Computed values

Crystal  Symmetry  Case  Theory  Largest N–ligand distance in the first coordination shell [Å]  ΔV/V [%]
C<sub>10</sub>H<sub>7</sub>F<sub>2</sub>N<sub>3</sub>O  #2  external pressure of 2 GPa  HSE06+D3  1.431  -10.37